Calculated properties

compound	space group	functional	result
Li3HfV2Se6	C2/m	r²SCAN shifted to the HSE06 gap	ε$_{inf}$ 8.93
AuCuSe$_2$	No. 12	r²SCAN+rVV10	interband contribution to ε$_2$ at 0.5 eV 0.07; interband contribution to ε$_2$ at 0.75 eV 5.9; interband contribution to ε$_2$ at 1 eV 29; interband contribution to ε$_2$ at 1.25 eV 29; interband contribution to ε$_2$ at 1.5 eV 18; interband contribution to ε$_2$ at 2 eV 17